Calculated properties

When Li2CdSiSe3Te [Cm] is calculated with r²SCAN, the calculated energy band gap is 1.85 eV.

We ran HSE on ScMnCo<sub>4</sub> [F-43m] (on the lattice of YMnCo4) and found that its calculated energy band gap is 0.00 eV.

When Pt5Cu4 [I4/mmm] is calculated with r2SCAN+rVV10+SOC, the calculated energy band gap is 0.00 eV.

When Sr<sub>2</sub>Mn<sub>2</sub>OSe<sub>2</sub>F<sub>2</sub> [I4/mmm] (at 12 GPa) is calculated with HSE, the calculated energy band gap is 1.91 eV.

We ran HSE on PbCuAgGeS<sub>3</sub>Se [P1] and found that its calculated energy band gap is 2.21 eV.

We ran GAM on PdNiSi [P4<sub>2</sub>/mmc] and found that its calculated energy band gap is 0.00 eV.

When V<sub>5</sub>Pd [Cmmm] is calculated with r2SCAN+SOC, the calculated energy band gap is 0.00 eV.

When Ti<sub>2</sub>Ru<sub>3</sub>AgAl<sub>2</sub> [P4/mmm] is calculated with HSE, the calculated energy band gap is 0.00 eV.